{"compound": "Zr2Si", "space_group": "I4/mcm", "method": "DFT-r2SCAN", "total magnetic moment per atom [Bohr magnetons per atom]": 0.00}
{"compound": "Cu7Mn11O24", "space_group": "P1", "method": "r²SCAN+U", "total magnetic moment per atom [Bohr magnetons per atom]": 0.86}